With r²SCAN+rVV10, we obtain for Rb2PdBr5 (P4/mmm) a calculated energy gap of 0.00 eV.

Calculations on Cs2OsO4 (Cmcm) with HSE06 yield a calculated energy gap of 2.54 eV.

Calculations on Sc2Ti2O5S2 (I4/mmm) with HSE06 yield a calculated energy gap of 1.60 eV.

With r²SCAN, we obtain for RbNaReH9 (#62) a calculated energy gap of 5.87 eV.